Calculated properties

A neutral In antisite on the Ni site in L21 Ni2MnIn (32-atom cell, chemical potentials of the pure elements) was studied in PBE, where its ΔEf equals 1.6 eV.
Within TPSS, a neutral Ge monovacancy (site 4 of 5) in ordered Sn0.125Ge0.625Si0.25 (No. 160) (32-atom cell, chemical potentials of the pure elements) (remark: doubtful: it includes the strain energy of another functional's geometry) is found to have a ΔEf of 2.5 eV.